First-principles data

When a Ga atom (bonded to 4 O; 2.46 Å from the defect) at interstitial H (charge -1; as a hydroxyl; nearest metals Zn at 2.4 Å, Ga at 2.5 Å, In at 2.6 Å, In at 2.7 Å and In at 2.8 Å) in amorphous In-Ga-Zn-O (In:Ga:Zn = 5:1:3) is calculated with LAK on r2SCAN geometries (remark: such values missed their lab check; a learned potential made the glass; metals trap two of the electrons, and in HSE06 such forms are almost never as stable as charge +1), the ⁷¹Ga NMR quadrupolar coupling parameter C_Q is 21.4 MHz.
We ran PBE0-D3(BJ)//ωB97X-D3(BJ) on the gas-phase dissociative ionization e⁻ + SnMe2F2 → SnMe2F + F⁺ + 2 e⁻ (remark: not checked against measurements) and found that its thermodynamic threshold energy at 0 K is 22.47 eV.
When interstitial Li in zinc-blende InP (F-43m) (charge +1, no free-carrier scattering, 1e20 defects/cm³) is calculated with HSE06 (partly with r2SCAN force constants) + T-matrix and Boltzmann transport (remark: the same calculation in r2SCAN missed its lab check on dopants that give free carriers; the defect's scattering is probably a little low), the average phonon-defect relaxation rate 1/τ at 0.5 THz, force-constant change only is 0.0083 ns⁻¹, the average phonon-defect relaxation rate 1/τ at 1 THz, force-constant change only is 0.24 ns⁻¹, the average phonon-defect relaxation rate 1/τ at 1.5 THz, force-constant change only is 2.8 ns⁻¹, the average phonon-defect relaxation rate 1/τ at 2 THz, force-constant change only is 23 ns⁻¹ and the average phonon-defect relaxation rate 1/τ at 3 THz, force-constant change only is 37 ns⁻¹.
When tetrakis(ethylmethylamido)hafnium adsorbed on amorphous Al2O3 surface bearing 7.2 OH groups per nm² (2.22 nm² cell) is calculated with HSE06-D3(BJ)//r2SCAN+rVV10 (remark: not checked against measurements; includes a surface proton's move; one patch of a glass that a learned potential made; the slab has a lower form), the E_ads of the molecule (negative = bound) is -1.66 eV.
We ran transition-state theory on optB88-vdW//r2SCAN+rVV10 on phenylphosphonic acid adsorbed on amorphous HfO2 surface bearing 6.7 OH groups per nm² (1.19 nm² cell, gas at 10 Pa) (remark: not checked against measurements; one patch of a glass that a learned potential made) and found that its common logarithm of the fraction of sites occupied by the intact molecule at equilibrium at 250 °C, disregarding reactions is 0.0.
We ran rev-vdW-DF2//r2SCAN+rVV10 on the reaction RuO4 → RuO4* (with its Ru=O added across a bond of the surface's Si, which opens) on amorphous SiO2 with 4.1 F per nm² (1.45 nm² cell) (remark: not checked against measurements; one patch of a glass that a learned potential made; the product is barely a minimum; the slab has a lower form) and found that its ΔE_rxn (separated reactants → adsorbed products) is 0.61 eV.
We ran rev-vdW-DF2 on Al(CH3)Br adsorbed on the Mo(111) surface and found that its adsorbate net charge from Bader charge analysis is -0.13 e, its adsorption-induced work function change at a coverage of one adsorbate per 1.2 nm² is -0.03 eV and its highest unscaled harmonic adsorbate frequency ω_max is 2965 cm-1.
When the Pt + Bi system (two neutral atoms in free space) (lowest electronic state found) is calculated with scalar-relativistic r2SCAN, the energy difference ΔE between the second-lowest and lowest electronic configurations found at a separation of 1.3 Å is 0.56 eV, the energy difference ΔE between the second-lowest and lowest electronic configurations found at a separation of 1.4 Å is 0.78 eV, the energy difference ΔE between the second-lowest and lowest electronic configurations found at a separation of 1.5 Å is 0.24 eV, the energy difference ΔE between the second-lowest and lowest electronic configurations found at a separation of 1.6 Å is 0.93 eV and the energy difference ΔE between the second-lowest and lowest electronic configurations found at a separation of 2.4 Å is 0.59 eV.
We ran rev-vdW-DF2 on one nitrogen atom incorporated on the molybdenum sublattice of tetragonal MoSi2 at 3.1 Å below the silicon-terminated (112) face (N relaxes off the site) (remark: this method missed its lab check on pure metals) and found that its substitutional incorporation energy (N source: gaseous NH3 minus 3/2 H2, Mo sink: crystalline Mo) is 3.61 eV and its ΔE_seg (this site minus the equivalent site at 5.0 Å depth) is -1.17 eV.
We ran r2SCAN+rVV10 on the reaction Ru(tmm)(CO)3 → Ru(tmm)(CO)2* + CO (Ru(tmm)(CO)3 = tricarbonyl(trimethylenemethane)ruthenium) at a full inhibitor layer of (dimethylamino)trimethylsilane (bound by SiMe3(NMe2) + H* → SiC3H9* + C2H7N; 2.7 per nm²), less one molecule per cell, on amorphous WO3 with 4.1 OH/nm² (model of the native oxide on W) (1.46 nm² cell) (remark: an unconfirmed saddle; one patch of a glass that a learned potential made) and found that its transition-state Ru–O distance (reacting atoms) is 2.66 Å and its transition-state Ru–C distance (reacting atoms) is 2.77 Å.
When the reaction [Ce(C5H7O2)(H2O)6]²⁺ ⇌ [Ce(C5H7O2)(OH)(H2O)5]⁺ + H⁺ in aqueous solution (ligand, in any protonation state: acetylacetonate) is calculated with PBE0-D3(BJ)/SMD//B3LYP-D4 with 12 explicit outer waters (remark: the same calculation in ωB97M-V/SMD missed its lab check; the method's mean absolute error on like measurements is 2.2 log units), the pK_a at 25 °C is 6.5.
When InPd2La (P63/mmc, #194) (r2SCAN structure) is calculated with LAK, the average Fermi velocity is 6.52 ×10⁵ m/s.
When a surface Ir atom (bonded to 9 Ir, and to C of the adsorbate; 0.1 Å above the adsorbate-free surface's top heavy atom; one of 4 alike) beside intact adsorbed hexafluorobutadiene on clean Ir(111) surface (coverage 0.98 per nm²) is calculated with PBEsol ΔSCF on r2SCAN+rVV10 geometries (remark: its lab check passed, but had no case like this), the Ir 4f7/2 XPS peak position on a Fermi-referenced binding-energy scale calibrated with one measured line is 60.55 eV and the binding energy offset of the iridium 4f7/2 photoemission peak from the substrate's own peak is -0.26 eV.
We ran r2SCAN on a Mn dopant on a Ga site (Mn_Ga) in ZnGaInO4 (P2/m, #10) (with its cations ordered, net spin 4 μB at charge 0 and 5 μB at charge -1) (remark: one charge would lose its carrier to a band; such barriers missed their lab check, and real ones can be far lower) and found that its classical activation energy for electron capture at charge 0, from the CC diagram is 0.63 eV.
We ran HSE06 on r2SCAN+rVV10 geometries on Hf dopant on the Zr site at the 180° (100) domain wall in orthorhombic Pca2_1 ZrO2 (with the tetragonal pattern kept and the polar layers in register, charge 0, defect at (0, 0, 0) of the non-polar parent's cell, one defect per 51 Å² of wall) (remark: not checked against measurements) and found that its abs(ΔE) between the two domains is 0.000 eV.
We ran r2SCAN ΔSCF on a B dopant on a Si site (B_Si) in zincblende SiGe (an ordered alloy, charge -1, atom: Si with 4 Ge at 2.40 to 2.43 Å, 3.8 Å from the defect) (remark: such values missed their lab check; metastable, as the same atoms form a lower defect; one k-point can split like atoms by about 0.3 eV; the frozen core may make Si's shifts 10 to 20% too large) and found that its Si 2p core-electron binding energy shift (ΔCEBE) relative to the pristine lattice is -0.31 eV, its initial-state contribution to the Si 2p core-level shift relative to the perfect crystal is -0.30 eV and its final-state contribution to the Si 2p core-level shift relative to the perfect crystal is -0.01 eV.
We ran ωB97M-V//ωB97X-D3(BJ) on the gas-phase ion-pair formation e⁻ + Htfac → tfac⁺ (rearranged) + H⁻ + e⁻ (parent molecule: trifluoroacetylacetone (enol), tfac: the neutral radical of the trifluoroacetylacetonato ligand) (remark: not checked against measurements) and found that its thermodynamic threshold energy at 0 K is 12.13 eV.
We ran PBEsol on rescaled r2SCAN geometries on a free-standing 0.23 nm thick (110) film of Ta (Im-3m) (1 atomic layer, 300 K, current along [001]) (remark: not checked against measurements) and found that its ballistic-limit G/W (chemical potential shift Δμ = -0.2 eV) is 8.30 G₀/nm, its ballistic-limit G/W (chemical potential shift Δμ = -0.1 eV) is 8.09 G₀/nm, its ballistic-limit G/W (chemical potential shift Δμ = +0.1 eV) is 8.09 G₀/nm and its ballistic-limit G/W (chemical potential shift Δμ = +0.2 eV) is 8.08 G₀/nm.
When polar o-ZrO2 with 3.12% of the cations replaced by Mg and 1.56% of the O sites left vacant as compensation ((111) film at +2% biaxial strain, one quasi-random Zr31MgO63 cell, single domain, axis 1 the long one and 3 along the polarization as counted from fluorite) is calculated with r2SCAN (remark: not checked against measurements), the effective thin-film piezoelectric coefficient d33,f (substrate-clamped, along the surface normal) is 0.39 pm/V.
When the reaction Ga* + 3 F* + SiCl4(g) → Ga vacancy + GaF2Cl(g) + SiFCl3(g) at a top Ga atom (originally bonded to 3 F and 2 O) on fluorinated β-Ga2O3(010), with 11.6 F per nm² (1.37 nm² cell) is calculated with r2SCAN+rVV10 (remark: this method missed its lab check on which materials etch; the surface is metastable, as it has a lower form), the ΔE_rxn per atom removed (overall reaction) is 4.01 eV.
When V_O in TiN(111)/a-HfO2/TiN(111) with 5.2 additional O/nm² (7.3 Å from the electrode's outer plane at interface 1, in the amorphous HfO2, at a site bonded to 3 Hf, 8.6×10¹³ per cm²) is calculated with HSE06 (remark: one site in one model; includes a wider rearrangement of the stack; includes a false magnetism of the electrode; far spins add noise; not checked against measurements), the E_f at the electrode's E_F (O2 molecule reference) is 4.98 eV, the ΔE(O at this site → O interstitial inside the metal electrode), negative if downhill is 5.97 eV, the reaction energy for O scavenging from this site by an existing N vacancy in the electrode (negative = exothermic) is 0.57 eV and the energy change on moving this site's O atom to the closer interface (negative if energetically favorable) is -0.57 eV.
We ran LC-ωPBE-D3(BJ)/SMD//B3LYP-D4 with no outer waters on the formation of [CrCl6]³⁻ and H2O from [CrCl5(H2O)]²⁻ and Cl⁻ in aqueous solution (remark: the same calculation in ωB97M-V/SMD missed its lab check; the method's mean absolute error on like measurements is 8.8 log units) and found that its log10 of the association constant at 25 °C is -4.4.
We ran rev-vdW-DF2 on the step in which adsorbed CCH2CH2CCCH2CHC and adsorbed O react to give adsorbed CCH2CH2CCCHCHC and adsorbed OH on Ru(0001) (remark: this method missed its lab check) and found that its energy barrier measured from the isolated adsorbed reactants is 1.58 eV.
When one Na atom on free-standing pristine monolayer 1H-MoSe2 (where it lands, in a periodic sheet of 81 atoms) is calculated with HSE06+rVV10 on r2SCAN+rVV10 geometries (remark: the spin state depends on the k-mesh), the E_HOMO − E_vac (atom side) is -3.55 eV and the lowest unoccupied level relative to vacuum on the atom side is -3.19 eV.